formula	symmetry	system	method	remark	result
V4Ru8Ga3Si	Pmmm	-	MACE-MPA-0 (machine-learned potential)	-	G_Hill 120.2 GPa; isotropic Young's modulus in the Voigt–Reuss–Hill (VRH) scheme 311.5 GPa; largest normal-mode wavenumber at the simulation cell's Brillouin-zone center 297.5 cm^-1; energy relative to the composition-weighted average of VRu2Ga and VRu2Si in their P42/mmc forms -0.071 meV atom⁻¹; Poisson's ratio (Voigt–Reuss–Hill average) 0.296; longitudinal wave velocity of the polycrystalline aggregate 6.579 km s⁻¹
rhombohedral MgYAu4Zn2 (11-20)	R-3m, no. 166	4.5 Å thick film	HSE06	-	calculated electronic band gap 0.00 eV
Mg5Ta3N8	R-3m	-	BEEF-vdW	-	density of states within about 0.4 eV of the Fermi energy 0.158 states/eV per atom
monoclinic Ca2ZnGa6 (110)	C2/m, no. 12	10.1 Å thick film	HSE06	doubtful: it includes the strain energy of another functional's geometry	surface energy γ 0.83 J/m2
tetragonal Cs5HBr4	I4/mmm, no. 139	-	PBEsol	-	hole effective mass (harmonic mean over directions) 1.763 m0; G_Hill 5.72 GPa; isotropic Young's modulus in the Voigt–Reuss–Hill (VRH) scheme 14.76 GPa; elastic stiffness constant C11 19.31 GPa; elastic stiffness constant C12 13.06 GPa
orthorhombic ordered Ga0.4Al0.6P0.6Sb0.4 (010)	Imm2, no. 44	10.1 Å thick film	WC	-	EA 4.42 eV
monoclinic Hg2ZnTe3 (010)	Cc, no. 9	6.8 Å thick film	HSE06	-	average nearest-neighbour interatomic distance 2.672 Å; geometric slab thickness excluding atomic radii 4.971 Å; minimum atomic pair distance r_min 2.601 Å
TaPt2Ni	Pmmn	(100) surface, 6.6 Å film	HSEsol+SOC	-	calculated electronic band gap 0.00 eV
tetragonal SrRuIrSi2 (100)	I-4m2, no. 119	6.2 Å thick film	MACE-MPA-0 (machine-learned potential)	-	surface energy γ 1.65 J/m2
tetragonal CaGe3 (101)	I4/mmm, no. 139	12.6 Å thick film	LDA	-	vacuum work function 4.36 eV
cubic La3CSb	Pm-3m, no. 221	strontium substituting for lanthanum, 1 out of 24	r²SCAN+SOC	-	density of states within about 0.4 eV of the Fermi energy 0.662 states/eV per atom
tetragonal K5AuI4 (100)	I4/mmm, no. 139	9.8 Å thick film	HSE06	-	calculated electronic band gap 3.38 eV
orthorhombic NbRhNi (100)	Amm2, no. 38	9.6 Å thick film	HSE06	doubtful: it includes the strain energy of another functional's geometry	surface energy γ 2.48 J/m2
trigonal Ba3RuCu2O9	P-3m1, no. 164	-	PBEsol+DMFT	-	largest local d moment surviving at long times in the paramagnet 1.305 Bohr magnetons; max. d-shell μ_inst 2.028 Bohr magnetons
Ta2Mo5	R-3m	-	optB86b-vdW	-	density of states within about 0.2 eV of the Fermi energy 0.470 states/eV per atom
orthorhombic Y3Si	Pnma, no. 62	-	SevenNet-l3i5 (machine-learned potential)	-	average volume per atom 27.5 Å³ per atom